Computed values

At the OFR2 level, V2CoNi in I4/mmm shows a formation energy from the elements of -0.2 eV/atom.

At the r²SCAN+rVV10 level, KAl3SnP4 in P63mc shows a formation energy from the elements of -0.6 eV/atom.

According to DFT (r2SCAN), CsMgAlF6 in Imma has a formation energy from the elements of -3.8 eV/atom.

According to r²SCANh, Sb12SiO20 in I23 has a formation energy from the elements of -1.5 eV/atom.

At the r²SCAN+rVV10 level, MgAl2SiN4 in Cmc21 shows a formation energy from the elements of -1.5 eV/atom.

At the DFT-PBEsol level, Ti4SiP3 in P-6m2 shows a formation energy from the elements of -1.1 eV/atom.

According to r²SCAN+U, columbite-type cadmium metavanadate has a formation energy from the elements of -2.2 eV/atom.

At the DFT (r2SCAN) level, Sc4SbS2 in Cmcm shows a formation energy from the elements of -1.6 eV/atom.